DFT results

Calculations on the gas-phase ion-pair formation e⁻ + RhCp(NH3) → RhCp⁻ + NH3⁺ + e⁻ with PBE0-D3(BJ)//ωB97X-D3(BJ) (remark: not checked against measurements) yield an Eth (thermochemical, 0 K) of 10.44 eV.

With r2SCAN on HSE06 geometries, we obtain for the C-vacancy pair (C(O)–Va(O)) in ordered Hf0.5Zr0.5O2 [Pc] (polar orthorhombic phase, Hf and Zr in alternate (001) planes, charge +1, spin 1/2, on the O site with 2 Hf and 2 Zr at a mean 2.19 Å and the O site with 2 Hf and 2 Zr at a mean 2.19 Å, about C1 symmetry, nucleus: C with 2 Hf at 2.15 to 2.19 Å and 2 Zr at 2.32 to 2.45 Å, part of the defect and with the most spin) (remark: this charge is never the stable one) a spin density integrated over the atom's Voronoi cell of 0.681 electrons.